Calculated properties

## freestanding (101)-oriented tetragonal HfO2 (P42/nmc) thin film with a thickness of 6 cation layers, indexed on a 3.6 × 3.6 × 5.2 Å cell, 1×2 cell, bare, doped with 2 La for Hf and 1 O vacancy per 89 Å² cell, dopants in the second cation layer
PBEsol on r2SCAN+rVV10 geometries results
remark: the same calculation in r2SCAN+rVV10 missed its lab check; the doped film is only metastable; the doped film is only metastable with the dopants in the middle
energy change on moving La from the middle of the film to the given site (negative if favorable): -0.601 eV per La

## freestanding (101)-oriented tetragonal ZrO2 (P42/nmc) thin film with a thickness of 6 cation layers, indexed on a 3.6 × 3.6 × 5.2 Å cell, bare, doped with 1 La for Zr and 1 interstitial H per 45 Å² cell, dopants in the second cation layer
PBEsol on r2SCAN+rVV10 geometries results
remark: the same calculation in r2SCAN+rVV10 missed its lab check
energy change on moving La from the middle of the film to the given site (negative if favorable): -0.432 eV per La

## m-Hf0.5Zr0.5O2 (-111) slab in vacuum (P21/c, 6 cation layers), Hf and Zr in alternate planes, bare, doped with 2 La for Hf and 1 O vacancy per 44 Å² cell, dopants in the second cation layer
LDA on r2SCAN+rVV10 geometries results
remark: the same calculation in r2SCAN+rVV10 missed its lab check; includes a move of the O vacancy to the surface
energy change on moving La from the middle of the film to the given site (negative if favorable): -0.465 eV per La